First-principles data

We ran RPBE//PBE0-D3(BJ) on the gas-phase reaction Al(CH3CH2CH2CH2)(CH3)2 → AlH(CH3)2 + CH3CH2CHCH2 (remark: the same calculation in ωB97M-V missed its lab check) and found that its 298 K enthalpy of reaction is 78.7 kJ mol⁻¹.
When trimethoxy(phenyl)silane adsorbed on clean TiN(100) surface (A = 1.16 nm², P = 10 Pa) is calculated with transition-state theory on rev-vdW-DF2//r2SCAN+rVV10 (remark: not checked against measurements; crowded by its periodic images), the log10 of the fractional coverage of physisorbed or chemisorbed intact molecules in equilibrium with the gas at 250 °C, not counting reactions is -0.1.
We ran scalar-relativistic Hartree-Fock on the Mn–Te pair (neutral atoms, isolated) (lowest-energy electronic solution found, head-on encounter, energy as ECM) (remark: not checked against measurements) and found that its r_min at 1000 eV is 0.618 Å and its r_min at 3000 eV is 0.4408 Å.
When N-for-O substitution at the (100) 180° domain wall of tetragonal PbTiO3 (epitaxially strained to SrTiO3 (a and b fixed), charge state q = -1, defect at fractional coordinates (0.5, 0.5, 0) of the non-polar parent cell, one defect per 65 Å² of wall, planar wall motion) is calculated with LDA on r2SCAN+rVV10 geometries (remark: not checked against measurements; uncorrected for its images' field, which can attract the wall; may not be converged with the cell's length), the migration barrier for the domain-wall step through the defect, easier direction is 0.253 eV, the activation energy of the single wall step that crosses the defect, taken in the harder direction is 0.253 eV, the largest overall uphill energy for the domain wall to get past the defect, easier of the two directions is 0.521 eV and the overall activation energy for the domain wall to cross the defect, harder direction is 0.523 eV.
When the reaction CH3NC(CH3)(O)NCH3* → Me-amd* + O* on Ir(111) (Me-amd: N,N'-dimethylacetamidinate) is calculated with RPBE//rev-vdW-DF2, the Ea from the adsorbed reactant is 0.40 eV.
We ran ωB97M-V/C-PCM//B3LYP-D4 with no outer waters on the reaction [RuOF3(OH)(H2O)] + HF ⇌ [RuOF4(H2O)] + H2O in aqueous solution (remark: not checked against measurements, and ωB97M-V/SMD's mean absolute error on binding constants is 8.1 log units) and found that its log K value for the reaction at 25 °C is -7.1.
We ran rev-vdW-DF2//r2SCAN+rVV10 on the reaction O(surface) + 1/2 S2(g) → S(surface) + 1/2 O2(g) on initially bare wurtzite ZnO(10-10), after replacing 1.5 O per nm² by S (1.34 nm² cell) (remark: not checked against measurements) and found that its mean energy of reaction for building up this coverage from zero is 0.51 eV.
We ran r²SCAN on the (110) stacking fault in tetragonal tungsten silicide (WSi2) (I4/mmm) (translation 1/4[1-11], biaxial ε∥ = −2% (compressive)) (remark: rough) and found that its normal displacement across the fault (positive for expansion) is -0.02 Å.
When a Pca2_1 Hf0.5Zr0.5O2 (010) slab in vacuum (3 cation layers) (polar axis along c, alternating Hf and Zr planes, clean surfaces) is calculated with one-shot HSE06 on r2SCAN+rVV10 orbitals and geometries (remark: not checked against measurements; it may have no barrier to the lower form; only metastable), the surface formation energy (mean of both faces) is 2.15 J m-2 and the E − E(bulk monoclinic P21/c) is 1254.9 meV per cation.
We ran GGA-PBEsol on polar orthorhombic (Pca21) ZrO2 with La on 3.12% of the cation sites, Al on 3.12% of the cation sites and compensating vacancies on 1.56% of the O sites (stress-free, one quasi-random Zr30LaAlO63 cell) (remark: not checked against measurements) and found that its bulk modulus (Voigt–Reuss–Hill average) is 185 GPa and its GH is 95 GPa.
When the reaction Hf(N(CH3)2)2(NH3)* → Hf(N(CH3)2)2(NH2)* + H* on Hf/N-terminated HfN(100) is calculated with r2SCAN+rVV10//rev-vdW-DF2 (remark: this method puts whole depositions too far uphill; the program warned about an electronic state), the energy of reaction with all species adsorbed separately is -1.08 eV.
When Ti at the Σ5 (001) twist grain boundary in fcc Rh (one solute atom per 0.72 nm²) is calculated with r²SCAN (remark: this method missed its lab check), the E_seg,min (from a bulk Rh substitutional site, negative if bound) is -0.16 eV.
We ran r2SCAN+rVV10 on the reaction O-H* + RuCp2 → O-Ru(C5H5)* + CpH (RuCp2 = bis(cyclopentadienyl)ruthenium) on OH-terminated a-WO3 (4.1 OH/nm²) as a model for tungsten native oxide (in-plane cell area 1.46 nm²) (remark: not checked against measurements; one patch of a glass that a learned potential made; other bonds change too) and found that its ΔE_rxn (separated reactants → separated products) is 0.31 eV and its reaction energy for desorption of the gaseous product is 0.42 eV.
We ran HSE06 on r2SCAN geometries on a Zn atom (bonded to 4 O at 1.93 to 2.07 Å) in amorphous In-Ga-Zn oxide (In:Ga:Zn = 2:1:1) (defect-free, quenched sample 6) (remark: such values missed their lab check; a learned potential made the glass) and found that its ⁶⁷Zn quadrupole coupling constant (C_Q) is -16.4 MHz.
When an N atom (in C6H19N3OTa; bonded to 2 C and Ta; N-C 1.46 Å, N-Ta 1.98 Å; one of 2 alike) of the adsorbed product of the step O-Ta(NMe2)4* + H2O → O-Ta(NMe2)3(OH)* + HNMe2 (earlier: Ta(NMe2)5 binds at O-H and loses NMe2 as HNMe2) on α-cristobalite SiO2(101) with 4.9 single silanols per nm² (coverage 0.61 per nm²) is calculated with r2SCAN+rVV10 (remark: the product may have lower forms), the height z (z = 0 at the top heavy atom of the adsorbate-free surface) is 3.1 Å.
We ran r2SCAN+rVV10 on 2D SnS (monolayer, SnS prototype) (at +2% strain along the armchair axis with the other axis held, uniform polarization reversal at fixed lattice, s is the path length over all atoms) (remark: not checked against measurements) and found that its polar displacement of the metal atoms along the armchair direction at s = 0.15 Å is 0.39 Å, its polar displacement of the metal atoms along the armchair direction at s = 0.32 Å is 0.27 Å, its polar displacement of the metal atoms along the armchair direction at s = 0.49 Å is 0.15 Å, its polar displacement of the metal atoms along the armchair direction at s = 0.67 Å is 0.05 Å and its polar displacement of the metal atoms along the armchair direction at s = 0.85 Å is 0.00 Å.